- gaseous Pd(allyl)(OH)⁻, doublet, anion of: (allyl)(hydroxo)palladium: ωB97X-D3(BJ) ZPE 2.192 eV
- gaseous SiMe(NMe2)3⁺, doublet, cation of: tris(dimethylamino)(methyl)silane: ωB97X-D3(BJ) ZPE 7.819 eV
- gaseous CrO2I2⁻, doublet, anion of: diiododioxochromium: ωB97X-D3(BJ) ZPE 0.224 eV, minimum harmonic frequency ω_min 62 1/cm, highest harmonic frequency ω_max 1078 1/cm
- gaseous ScH2⁺, singlet, cation of: scandium dihydride: ωB97X-D3(BJ) (remark: a ground state's spin is unsure) ZPE 0.255 eV
- gaseous ZrCpH, name: (cyclopentadienyl)hydridozirconium: ωB97X-D3(BJ) ZPE 2.397 eV
- gaseous CoMe2⁺, triplet, cation of: dimethylcobalt: ωB97X-D3(BJ) ZPE 1.942 eV
- gaseous SiHFBr2⁺, doublet, cation of: dibromofluorosilane: ωB97X-D3(BJ) ZPE 0.385 eV, minimum harmonic frequency ω_min 151 1/cm, highest harmonic frequency ω_max 2391 1/cm
- gaseous HfOBr⁻, singlet, anion of: bromooxohafnium: ωB97X-D3(BJ) ZPE 0.077 eV
- gaseous GaH(NMe2)⁻, singlet, anion of: (dimethylamido)hydridogallium: ωB97X-D3(BJ) ZPE 2.332 eV
- gaseous TiCl4(NH3), name: amminetetrachlorotitanium: ωB97X-D3(BJ) ZPE 1.234 eV
- gaseous CH2⁻, doublet, anion of: methylene: ωB97X-D3(BJ) ZPE 0.428 eV
- gaseous SnMe3(Me-amd)⁺, doublet, cation of: (N,N'-dimethylacetamidinato)trimethyltin: ωB97X-D3(BJ) ZPE 6.529 eV